DFT results

Compound; Symmetry; System; Theory; Remark; Typical Mo–Mo NN distance [Å]; Typical nearest-neighbor distance from Mo to Si [Å]; Typical Si–Si NN distance [Å]
tetragonal MoSi2; No. 139; randomly distributed Mo vacancies, 37% of Mo sites, equivalent to 12.2 per 100 total lattice sites; PBEsol; many defects may have changed form on relaxing; 3.11; 2.53; 2.49